Relaxed structures from a DFT study of the Se vacancy at the Se core of the 30° Shockley partial in ZnSe (F-43m)

They can include metastable forms and reference structures, such as a clean host or a free molecule. Learned potentials proposed many of the starting structures, and made any amorphous part.

The defect in the dipole's cell (Se287Zn288, charge +3, net moment 1 μB), relaxed in r2SCAN:
575
Lattice="21.4935 -19.6491 0.9503 20.2659 19.6491 -1.1305 0 0 16.0278" pbc="T T T"
Se 11.01 9.394 -0.511
Zn 27.238 10.237 -0.546
Se 27.226 12.684 -0.52
Se 15.706 6.128 -0.355
Zn 24.963 6.964 -0.417
Se 17.992 9.393 -0.371
Se 24.938 9.409 -0.443
Zn 13.337 10.201 -0.423
Zn 20.305 10.209 -0.379
Se 13.353 12.67 -0.426
Se 20.305 12.665 -0.362
Zn 15.682 13.472 -0.362
Zn 22.614 13.486 -0.413
Zn 22.735 3.682 -0.259
Se 22.67 6.128 -0.346
Zn 18.024 6.939 -0.333
Se 22.65 15.945 -0.337
Zn 18.063 16.765 -0.278
Se 20.444 2.852 -0.228
Se 25.244 -0.43 -0.064
Zn 20.603 0.405 -0.078
Zn 27.489 0.461 -0.091
Se 23.115 -3.688 0.096
Zn 25.427 -2.888 0.129
Se 30.199 -3.628 0.239
Zn 11.566 -2.896 0.215
Se 27.864 -6.955 0.267
Zn 30.182 -6.127 0.339
Zn 9.277 -6.181 0.427
Se 9.244 -3.701 0.398
Zn 32.549 -2.911 0.576
Se 37.227 -3.713 0.658
Zn 4.69 -2.903 0.683
Se 39.698 -0.423 0.804
Se 4.938 -0.43 0.852
Se 32.768 -0.416 0.851
Zn 2.588 0.416 0.926
Zn 37.414 0.423 0.853
Se 37.594 2.87 1.055
Zn 5.135 3.695 1.212
Zn 33.086 3.794 1.194
Se 33.071 6.212 1.251
Zn 30.739 0.669 1.402
Se 30.758 3.034 1.447
Zn 28.416 7.021 1.446
Se 28.408 9.453 1.447
Zn 7.521 6.912 1.456
Zn 26.04 13.432 1.503
Se 9.908 2.807 1.564
Se 12.195 6.12 1.579
Se 26.136 6.156 1.583
Zn 14.528 6.931 1.638
Se 14.503 9.389 1.589
Se 21.461 9.389 1.623
Zn 16.826 10.2 1.629
Zn 23.766 10.2 1.569
Se 16.836 12.661 1.641
Se 23.743 12.652 1.59
Zn 19.154 13.48 1.647
Zn 12.271 3.678 1.66
Zn 26.166 3.718 1.662
Se 19.191 6.121 1.677
Zn 21.497 6.939 1.656
Se 19.203 15.939 1.716
Zn 21.514 16.779 1.682
Se 16.961 2.855 1.754
Se 23.903 2.852 1.751
Zn 19.27 3.672 1.763
Se 14.821 -0.411 1.949
Se 21.778 -0.424 1.936
Se 28.707 -0.41 1.938
Zn 17.131 0.411 1.922
Zn 24.063 0.408 1.92
Zn 10.687 0.575 1.926
Se 24.292 -16.784 2.123
Zn 19.651 -15.942 2.137
Se 19.621 -3.682 2.083
Zn 14.999 -2.858 2.108
Zn 21.93 -2.875 2.084
Se 19.708 -13.493 2.209
Zn 22.028 -12.674 2.205
Se 22.045 -10.22 2.217
Zn 17.418 -9.39 2.235
Zn 24.366 -9.415 2.248
Se 24.355 -6.954 2.201
Se 17.381 -6.942 2.202
Zn 19.694 -6.134 2.171
Se 12.696 -3.7 2.213
Se 26.637 -3.683 2.154
Zn 28.957 -2.897 2.198
Se 26.675 -13.511 2.265
Zn 15.125 -12.636 2.279
Se 15.102 -10.198 2.301
Zn 12.744 -6.157 2.293
Zn 26.674 -6.156 2.254
Se 29.025 -10.266 2.354
Zn 10.454 -9.394 2.437
Zn 31.34 -9.43 2.428
Se 31.35 -6.95 2.363
Se 10.426 -6.945 2.445
Zn 33.685 -6.172 2.522
Zn 8.105 -3.506 2.47
Se 33.73 -3.694 2.582
Se 5.76 -3.738 2.705
Zn 36.08 -2.896 2.664
Se 36.236 -0.43 2.839
Zn 40.871 0.423 2.807
Se 1.415 -0.412 2.926
Zn 33.99 0.465 2.874
Zn 5.531 0.598 2.939
Zn 36.482 3.722 3.069
Se 6.328 2.84 3.243
Se 34.158 2.892 3.175
Zn 31.913 7.017 3.267
Se 29.594 6.232 3.436
Zn 29.558 3.822 3.465
Se 8.683 6.053 3.485
Se 11.006 9.384 3.497
Zn 27.236 10.232 3.465
Se 27.224 12.678 3.493
Zn 8.746 3.587 3.566
Zn 11.008 6.913 3.573
Zn 24.962 6.962 3.591
Se 17.986 9.386 3.636
Se 24.936 9.406 3.566
Zn 13.333 10.196 3.585
Zn 20.299 10.202 3.63
Se 13.35 12.665 3.58
Se 20.298 12.658 3.647
Zn 15.679 13.47 3.645
Zn 22.605 13.475 3.612
Se 13.446 2.843 3.697
Se 27.338 2.885 3.67
Zn 15.777 3.664 3.74
Zn 22.735 3.681 3.747
Se 15.698 6.117 3.653
Se 22.669 6.126 3.66
Zn 18.017 6.931 3.674
Se 22.633 15.933 3.674
Zn 18.059 16.766 3.728
Se 20.444 2.85 3.776
Se 18.309 -0.417 3.927
Se 25.243 -0.431 3.941
Zn 13.641 0.399 3.943
Zn 20.606 0.404 3.923
Zn 27.488 0.46 3.916
Se 11.285 -0.443 4.015
Se 20.792 -16.777 4.131
Zn 23.12 -15.952 4.13
Se 16.147 -3.682 4.115
Se 23.116 -3.69 4.102
Zn 18.453 -2.866 4.077
Zn 25.426 -2.888 4.135
Se 23.183 -13.5 4.205
Zn 18.567 -12.662 4.218
Se 18.568 -10.213 4.235
Zn 20.885 -9.402 4.218
Se 20.86 -6.949 4.18
Zn 16.219 -6.132 4.203
Zn 23.176 -6.148 4.194
Se 30.199 -3.628 4.245
Zn 11.542 -2.907 4.199
Se 16.249 -13.483 4.271
Zn 25.507 -12.687 4.263
Se 25.534 -10.228 4.26
Zn 13.944 -9.393 4.312
Zn 27.861 -9.43 4.341
Se 27.864 -6.954 4.274
Se 13.909 -6.948 4.289
Zn 30.182 -6.127 4.346
Se 11.629 -10.201 4.417
Zn 9.278 -6.196 4.492
Se 9.248 -3.721 4.523
Zn 32.549 -2.91 4.582
Se 37.223 -3.715 4.664
Zn 4.668 -2.908 4.777
Se 39.696 -0.422 4.795
Se 4.803 -0.445 4.941
Se 32.768 -0.415 4.856
Zn 37.412 0.423 4.853
Zn 2.5 0.425 4.979
Se 37.592 2.87 5.06
Zn 33.085 3.793 5.198
Zn 5.124 3.683 5.26
Se 33.07 6.211 5.254
Zn 30.738 0.668 5.405
Se 30.757 3.034 5.452
Zn 7.52 6.909 5.474
Zn 28.414 7.013 5.453
Se 28.409 9.443 5.453
Zn 26.056 13.448 5.523
Se 9.936 2.803 5.604
Se 12.198 6.111 5.589
Se 26.135 6.151 5.59
Zn 14.524 6.93 5.647
Se 14.501 9.388 5.596
Se 21.46 9.387 5.63
Zn 16.824 10.198 5.637
Zn 23.765 10.203 5.578
Se 16.831 12.658 5.648
Se 23.751 12.65 5.601
Zn 12.269 3.656 5.69
Zn 26.165 3.715 5.669
Se 19.191 6.121 5.683
Zn 21.497 6.938 5.663
Zn 19.148 13.476 5.657
Se 19.189 15.934 5.723
Zn 21.501 16.77 5.701
Se 23.902 2.85 5.757
Se 16.963 2.856 5.758
Zn 19.271 3.672 5.768
Se 14.841 -0.418 5.927
Se 21.777 -0.425 5.94
Se 28.706 -0.411 5.944
Zn 17.142 0.411 5.91
Zn 24.063 0.406 5.926
Se 24.274 -16.78 6.135
Zn 19.649 -15.941 6.142
Se 19.621 -3.682 6.089
Zn 14.984 -2.867 6.112
Zn 21.93 -2.876 6.09
Zn 10.155 0.397 6.067
Se 19.707 -13.492 6.214
Zn 22.028 -12.674 6.21
Se 22.045 -10.22 6.223
Zn 17.417 -9.389 6.241
Se 24.355 -6.954 6.209
Se 17.379 -6.941 6.208
Zn 19.692 -6.134 6.178
Se 12.685 -3.693 6.21
Se 26.636 -3.683 6.161
Zn 28.957 -2.897 6.205
Se 26.673 -13.516 6.269
Zn 15.124 -12.637 6.285
Se 15.101 -10.199 6.308
Zn 24.366 -9.416 6.258
Zn 26.674 -6.156 6.262
Zn 12.75 -6.143 6.296
Se 29.024 -10.267 6.358
Zn 10.464 -9.433 6.438
Zn 31.339 -9.431 6.436
Se 10.456 -6.997 6.449
Se 31.35 -6.951 6.369
Zn 33.684 -6.172 6.529
Se 33.728 -3.694 6.588
Zn 8.059 -2.947 6.582
Se 5.779 -3.759 6.737
Zn 36.078 -2.896 6.671
Se 36.235 -0.429 6.842
Zn 40.829 0.428 6.819
Se 8.097 -0.569 6.878
Zn 33.988 0.466 6.879
Se 1.353 -0.42 6.953
Zn 5.936 0.46 6.982
Zn 36.479 3.723 7.074
Se 34.156 2.893 7.182
Se 6.305 2.868 7.267
Zn 31.916 7.009 7.277
Se 29.595 6.228 7.443
Zn 8.689 3.597 7.549
Zn 29.558 3.818 7.473
Se 8.688 6.072 7.495
Se 11.008 9.39 7.504
Zn 27.234 10.223 7.473
Se 27.228 12.657 7.502
Zn 11.011 6.919 7.577
Zn 24.96 6.957 7.598
Se 17.99 9.391 7.643
Se 24.934 9.398 7.573
Zn 13.334 10.199 7.592
Zn 20.302 10.206 7.637
Se 13.349 12.667 7.587
Zn 22.608 13.482 7.616
Se 13.479 2.855 7.708
Se 27.337 2.884 7.677
Zn 15.792 3.679 7.75
Se 15.708 6.129 7.66
Se 22.668 6.124 7.667
Zn 18.025 6.938 7.681
Se 20.299 12.66 7.653
Zn 15.678 13.47 7.652
Se 22.632 15.934 7.684
Zn 18.052 16.766 7.737
Se 20.445 2.85 7.782
Zn 22.735 3.679 7.753
Se 18.308 -0.414 7.929
Se 25.243 -0.431 7.948
Zn 13.733 0.415 7.942
Zn 20.605 0.404 7.927
Zn 27.488 0.459 7.922
Se 11.474 -0.445 8.001
Se 20.781 -16.773 8.14
Zn 23.111 -15.944 8.145
Se 16.145 -3.679 8.119
Se 23.114 -3.689 8.109
Zn 18.449 -2.862 8.081
Zn 25.425 -2.889 8.142
Se 23.181 -13.493 8.213
Zn 18.566 -12.661 8.224
Se 18.566 -10.212 8.242
Zn 20.884 -9.402 8.225
Se 20.858 -6.948 8.187
Zn 16.217 -6.129 8.211
Zn 23.175 -6.147 8.201
Zn 11.533 -2.889 8.23
Se 16.247 -13.482 8.278
Zn 25.512 -12.696 8.276
Se 25.535 -10.233 8.268
Zn 13.942 -9.389 8.318
Zn 27.861 -9.431 8.348
Se 27.864 -6.954 8.28
Se 13.908 -6.946 8.295
Se 30.2 -3.627 8.252
Se 11.632 -10.212 8.431
Zn 30.182 -6.126 8.353
Zn 9.289 -6.245 8.474
Se 9.291 -3.829 8.472
Zn 32.55 -2.909 8.59
Se 37.218 -3.715 8.671
Zn 4.665 -2.865 8.761
Se 39.676 -0.422 8.812
Se 4.738 -0.415 8.911
Se 32.771 -0.414 8.865
Zn 37.398 0.424 8.863
Zn 2.481 0.441 8.976
Se 37.585 2.872 9.068
Zn 33.086 3.792 9.208
Zn 5.125 3.67 9.274
Se 33.07 6.21 9.268
Zn 30.74 0.667 9.416
Se 30.758 3.032 9.461
Zn 7.517 6.914 9.478
Zn 28.415 7.009 9.461
Se 28.41 9.436 9.462
Zn 26.06 13.472 9.516
Se 9.952 2.807 9.578
Se 12.206 6.121 9.593
Se 26.134 6.149 9.597
Se 14.505 9.394 9.603
Se 21.465 9.391 9.637
Zn 16.826 10.202 9.644
Zn 23.769 10.209 9.583
Se 23.759 12.655 9.603
Zn 12.268 3.666 9.68
Zn 26.165 3.713 9.677
Se 19.197 6.126 9.69
Zn 14.53 6.936 9.652
Zn 21.502 6.943 9.67
Se 16.832 12.661 9.655
Zn 19.15 13.479 9.662
Se 19.186 15.935 9.731
Zn 21.498 16.774 9.699
Se 23.902 2.85 9.765
Se 16.976 2.862 9.766
Zn 19.28 3.678 9.776
Se 21.776 -0.424 9.946
Zn 17.17 0.417 9.93
Zn 24.062 0.406 9.933
Se 14.883 -0.413 9.954
Se 28.706 -0.411 9.952
Zn 10.293 0.39 9.972
Se 24.262 -16.767 10.146
Se 19.618 -3.681 10.095
Zn 14.992 -2.861 10.122
Zn 21.927 -2.875 10.097
Zn 19.641 -15.938 10.15
Se 19.705 -13.489 10.221
Zn 22.027 -12.67 10.218
Se 22.044 -10.216 10.23
Zn 17.416 -9.388 10.249
Se 24.354 -6.953 10.215
Se 17.378 -6.941 10.216
Zn 19.691 -6.133 10.185
Se 12.703 -3.699 10.225
Se 26.636 -3.682 10.168
Zn 28.957 -2.897 10.212
Se 8.095 -0.597 10.152
Se 26.673 -13.52 10.286
Zn 15.124 -12.635 10.294
Se 15.099 -10.197 10.316
Zn 24.367 -9.415 10.263
Zn 26.674 -6.156 10.268
Zn 12.747 -6.144 10.306
Se 29.023 -10.262 10.367
Zn 31.339 -9.428 10.442
Se 31.35 -6.948 10.377
Zn 10.466 -9.438 10.453
Se 10.46 -7.01 10.461
Zn 33.684 -6.17 10.536
Zn 8.123 -2.99 10.471
Se 33.728 -3.693 10.596
Se 5.804 -3.739 10.716
Zn 36.079 -2.894 10.68
Zn 40.818 0.431 10.83
Se 36.236 -0.428 10.859
Zn 5.998 0.39 10.932
Zn 33.99 0.466 10.892
Se 1.333 -0.417 10.954
Zn 36.479 3.724 11.085
Se 34.156 2.893 11.193
Se 6.333 2.821 11.266
Zn 31.915 7.012 11.29
Zn 8.704 3.588 11.518
Zn 29.558 3.819 11.481
Se 8.692 6.069 11.494
Se 29.595 6.229 11.453
Se 11.01 9.393 11.51
Zn 27.235 10.231 11.474
Se 27.231 12.667 11.498
Zn 11.011 6.921 11.576
Zn 24.962 6.961 11.604
Se 17.993 9.394 11.649
Se 24.937 9.403 11.579
Zn 13.335 10.202 11.598
Zn 20.305 10.209 11.642
Se 13.351 12.67 11.594
Zn 22.612 13.486 11.612
Se 13.481 2.861 11.707
Se 27.337 2.884 11.685
Se 15.712 6.131 11.665
Se 22.67 6.127 11.675
Zn 18.028 6.941 11.687
Se 20.303 12.663 11.659
Zn 15.68 13.473 11.659
Se 22.642 15.937 11.679
Zn 18.058 16.768 11.746
Se 20.448 2.853 11.792
Zn 15.794 3.68 11.751
Zn 22.737 3.682 11.761
Se 18.323 -0.414 11.948
Zn 13.714 0.42 11.929
Zn 20.616 0.407 11.94
Zn 27.487 0.459 11.93
Se 11.444 -0.431 11.998
Se 25.241 -0.43 11.956
Se 20.774 -16.77 12.147
Zn 23.102 -15.938 12.146
Se 16.15 -3.681 12.132
Se 23.113 -3.688 12.116
Zn 18.453 -2.863 12.092
Zn 25.425 -2.888 12.149
Se 23.178 -13.487 12.221
Zn 18.567 -12.661 12.233
Zn 20.884 -9.401 12.233
Se 20.858 -6.947 12.194
Zn 16.218 -6.129 12.221
Zn 23.174 -6.146 12.208
Zn 11.525 -2.875 12.211
Se 16.248 -13.481 12.287
Zn 25.509 -12.688 12.278
Se 18.566 -10.212 12.25
Se 25.534 -10.228 12.275
Zn 13.943 -9.389 12.329
Se 27.864 -6.951 12.288
Se 13.909 -6.946 12.307
Se 30.199 -3.626 12.26
Zn 27.861 -9.427 12.354
Zn 30.182 -6.125 12.36
Se 11.632 -10.208 12.45
Zn 9.283 -6.208 12.456
Se 9.275 -3.785 12.453
Zn 32.55 -2.909 12.597
Se 37.222 -3.712 12.68
Zn 4.677 -2.857 12.727
Se 39.692 -0.421 12.836
Se 4.757 -0.41 12.884
Se 32.769 -0.415 12.874
Zn 2.5 0.439 12.944
Zn 37.41 0.423 12.879
Se 37.589 2.871 13.077
Zn 5.131 3.665 13.237
Zn 33.085 3.794 13.218
Se 33.07 6.212 13.279
Zn 30.74 0.668 13.425
Se 30.758 3.033 13.47
Zn 7.519 6.913 13.471
Zn 28.415 7.018 13.468
Se 28.409 9.448 13.468
Zn 26.063 13.468 13.508
Se 9.964 2.834 13.572
Se 12.211 6.129 13.596
Se 26.136 6.153 13.604
Se 14.508 9.399 13.609
Se 21.465 9.393 13.644
Zn 16.83 10.206 13.65
Zn 23.769 10.211 13.587
Se 23.76 12.659 13.606
Zn 12.282 3.676 13.677
Zn 26.166 3.717 13.684
Se 19.196 6.126 13.698
Zn 14.534 6.941 13.656
Zn 21.501 6.943 13.677
Se 16.837 12.665 13.662
Zn 19.155 13.482 13.666
Se 19.203 15.94 13.738
Zn 21.517 16.775 13.693
Se 16.97 2.861 13.775
Se 23.903 2.852 13.773
Zn 19.276 3.677 13.784
Se 8.056 -0.553 13.945
Se 14.87 -0.416 13.947
Zn 10.216 0.415 13.936
Zn 17.163 0.417 13.936
Zn 24.063 0.408 13.943
Se 21.778 -0.423 13.962
Se 28.706 -0.41 13.959
Se 24.268 -16.768 14.14
Se 19.621 -3.681 14.106
Zn 14.988 -2.864 14.127
Zn 21.93 -2.874 14.106
Zn 19.645 -15.94 14.16
Se 19.706 -13.491 14.231
Zn 22.028 -12.673 14.228
Se 22.045 -10.218 14.239
Se 24.354 -6.952 14.222
Se 17.379 -6.94 14.226
Zn 19.692 -6.133 14.193
Se 12.687 -3.691 14.225
Se 26.636 -3.682 14.175
Zn 28.957 -2.897 14.219
Se 26.676 -13.524 14.283
Zn 15.124 -12.636 14.302
Se 15.101 -10.197 14.325
Zn 17.417 -9.388 14.257
Zn 24.366 -9.414 14.27
Zn 26.674 -6.155 14.276
Zn 12.748 -6.139 14.311
Se 29.024 -10.263 14.372
Zn 31.339 -9.428 14.447
Se 31.35 -6.948 14.384
Zn 8.07 -2.88 14.41
Zn 10.46 -9.412 14.462
Se 10.445 -6.973 14.462
Zn 33.685 -6.171 14.543
Se 33.729 -3.693 14.603
Se 5.8 -3.738 14.702
Zn 36.08 -2.895 14.687
Zn 40.865 0.424 14.847
Se 36.237 -0.429 14.867
Zn 6.088 0.437 14.854
Zn 33.99 0.464 14.898
Se 1.401 -0.415 14.968
Zn 36.481 3.722 15.092
Se 34.158 2.891 15.199
Se 6.323 2.853 15.263
Zn 31.912 7.023 15.296
Zn 8.678 3.61 15.469
Zn 29.558 3.823 15.488
Se 8.694 6.077 15.503
Se 29.595 6.234 15.459
Zn 11.016 6.924 15.577
Se 13.466 2.854 15.717
Se 27.338 2.886 15.693
Zn 15.787 3.677 15.76
Zn 13.723 0.412 15.923
Se 11.424 -0.454 15.954
Se 18.304 -0.413 15.962
Zn 23.119 -15.949 16.146
Se 16.145 -3.678 16.138
Zn 18.452 -2.862 16.098
Se 20.79 -16.775 16.155
Se 23.184 -13.497 16.231
Zn 18.567 -12.662 16.24
Zn 20.885 -9.402 16.24
Se 20.86 -6.948 16.201
Zn 16.218 -6.129 16.229
Zn 23.176 -6.146 16.215
Se 16.249 -13.483 16.294
Zn 25.512 -12.692 16.275
Se 18.568 -10.213 16.257
Se 25.535 -10.231 16.281
Zn 13.943 -9.388 16.334
Se 13.906 -6.943 16.312
Zn 27.862 -9.431 16.361
Se 11.627 -10.194 16.455
